1. La2Pd4AuSb3 (space group C222), Cd substituting for Sb (4-fold site), 1 in 9: MS0 (remark: doubtful: it includes the strain energy of another functional's geometry) substitution energy 1.17 eV
2. chalcopyrite CuAlS2, Pt atom occupying an Al lattice site, site fraction 1/8: MACE-MPA-0 (machine-learned potential) substitution energy 3.01 eV
3. SrCa2N2(11-20) slab (space group P-3m1), 11.8 Å thick layer: r²SCAN+rVV10 E_vac − E_VBM 2.90 eV
4. TaRh2Al (space group I4/mmm): mBEEF E_f -0.89 eV/atom
5. Mg7In2Ga2 (space group C2/m): r²SCAN (remark: doubtful: it includes the strain energy of another functional's geometry) E_f -0.08 eV/atom
6. SnSi6 (space group Cm), neutral Si on the Sn site (site 1 of 2), Sn-rich limit, 42-atom supercell: r²SCAN (remark: doubtful: it includes the strain energy of another functional's geometry) formation energy E_f -0.89 eV
7. Sc3Au2Ga4 (space group C2/m), (001) surface, 21.9 Å film: HSE12s E_vac − E_F 4.13 eV
8. Ge7Si (space group P1): PBE0 calculated max. energy gap near E_F 1.593 eV, calculated E_gap (HOMO-LUMO) 1.593 eV
9. Fe3Al2Si (space group P-3m1), In atom occupying a Si lattice site, site fraction 1/9: r²SCAN (remark: doubtful) substitution energy 1.69 eV
10. La4Zr3O12 (space group R-3), Cl atom occupying an O lattice site (4-fold site), site fraction 1/24: HSE (remark: doubtful: it includes the strain energy of another functional's geometry) substitution energy 4.01 eV
11. ScZrSnC (space group P-6m2), neutral Sn self-interstitial, periodic cell with 32 atoms: TM N(E) within ~0.4 eV of E_F 0.357 states/eV per atom
12. CaZrCu2 (space group P4/mmm), neutral missing Cu atom, 32-atom supercell, referenced to the pure elements: r²SCAN formation energy E_f 0.96 eV
13. ZrMnPt2 (space group I-4m2): GGA-PBEsol E_f -0.73 eV/atom
14. TiSiGe (space group Fdd2): r²SCAN E_f -0.43 eV/atom
15. HgGeSb2 (space group I-42d): BLYP calculated E_gap (HOMO-LUMO) 0.000 eV
16. CoVO4 (space group C2/m): r²SCAN volume per atom 10.5 Å3/atom